We ran r2SCAN meta-GGA on HfZr2Rh2NiAl3 [Amm2] and found that its electronic DOS in a window of about ±0.2 eV centered on the Fermi energy is 0.481 states/eV per atom.
We ran r2SCAN+rVV10 on the (001) surface of Pd2Te [I4/mmm] (12.3 Å film) and found that its electronic DOS in a window of about ±0.2 eV centered on the Fermi energy is 0.526 states/eV per atom.
We ran rMGGAC on a (110) slab of half-Heusler MgPdSb (11.1 Å thin film) and found that its electronic DOS in a window of about ±0.2 eV centered on the Fermi energy is 0.378 states/eV per atom.
We ran r2SCAN+D4+SOC on a (101) slab of CuGa2Te4 [I-42m] (15.5 Å thin film) and found that its electronic DOS in a window of about ±0.2 eV centered on the Fermi energy is 0.536 states/eV per atom.